| crystal | space group | method | Drude plasma frequency [eV] | root mean square (RMS) electron velocity on the Fermi surface [×10⁵ m/s] | interconnect figure of merit ρλ [×10⁻¹⁶ Ω m²] | ωp,min [eV] | Drude plasma energy (maximum over directions) [eV] | resistivity × MFP along the best axis [×10⁻¹⁶ Ω m²] |
|---|---|---|---|---|---|---|---|---|
| YScMg2Au4 | R-3m | r2SCAN | 5.73 | 7.27 | 11.6 | 5.46 | 5.87 | 11.0 |